First-principles data

amorphous indium gallium oxide (1:2 In:Ga) with one O replaced by F, at an O site originally bonded to Ga at 1.78 Å, In at 2.05 Å, In at 2.12 Å, Fermi level at the conduction band minimum, against ½F2 and ½O2 by DD-PBE0 (remark: a learned potential made the glass; not checked against measurements; one site in one model) -> E_form, charge state +1 -0.10 eV
gas-phase negative ion formation via e⁻ + TaCl4(OH) → TaCl3(OH)⁻ + Cl by r²SCAN-D4//ωB97X-D3(BJ) (remark: not checked against measurements) -> thermodynamic energy threshold E_thr at 0 K 2.51 eV
gas-phase ligand-exchange reaction TiBr4 + Al(C2H5)3 → Ti(C2H5)Br3 + Al(C2H5)2Br by ωB97X-D3(BJ) -> reacting Ti-Br bond length in reactant 1 2.30 Å, Mayer's bond order for the reacting titanium-bromine bond in the first-listed reactant 1.24, Hirshfeld charge of Ti in the first reactant 0.30 e, Al–C bond length (reacting bond, second reactant) 1.96 Å, Al–C Mayer bond order in the second reactant (reacting bond) 1.03, aluminum partial charge in reactant 2 (Hirshfeld scheme) 0.57 e
removal of one neutral NH2 fragment from the free TaCl(NH2)⁻ ion to leave TaCl⁻ by ωB97M-V//ωB97X-D3(BJ) (remark: not checked against measurements; a ground state's spin is unsure) -> D(0 K) 4.34 eV